{"formula": "α-cristobalite SiO2(101) with 4.9 single silanols per nm²", "case": "Al atom (bonded to C, and to O of the surface) of intact adsorbed AlMe, coverage 0.61 per nm²", "xc": "r2SCAN on r2SCAN+rVV10 geometries", "Q_Bader of Al (ground state) [e]": 1.04, "atoms-in-molecules (AIM) charge on Al with the core vacancy present and its charge counted [e]": 1.37, "adsorbate's uptake of Bader electrons in response to core ionisation (overstates the charge transfer)": 0.38}
{"formula": "amorphous Al2O3 with 7.2 OH groups/nm²", "case": "surface Al atom (bonded to 5 O, and to P of the adsorbate; 2.0 Å below the adsorbate-free surface's top heavy atom) beside intact adsorbed PH3, coverage = 0.90/nm2", "xc": "r2SCAN on r2SCAN+rVV10 geometries", "remark": "one small patch, and a learned potential made the glass; the surface is metastable, as it has a lower form", "Q_Bader of Al (ground state) [e]": 2.50, "atoms-in-molecules (AIM) charge on Al with the core vacancy present and its charge counted [e]": 2.86}
{"formula": "w-AlN", "case": "zinc–hydrogen complex (Zn_Al–H_i), net charge 0 e", "xc": "DFT (r2SCAN)", "average Bader charge of 3 Al atoms 3.4 Å from the defect center [e]": 2.41}
{"formula": "bare NiAl (110) substrate", "case": "surface Al atom (bonded to 6 Ni and 4 Al, and to Zn of the adsorbate; level with the adsorbate-free surface's top heavy atom; one of 2 alike) beside intact adsorbed ZnMe2, coverage = 1.08/nm2", "xc": "r2SCAN on r2SCAN+rVV10 geometries", "remark": "at best metastable, as a reacted form is lower", "Q_Bader of Al (ground state) [e]": 1.54, "atoms-in-molecules (AIM) charge on Al with the core vacancy present and its charge counted [e]": -0.04}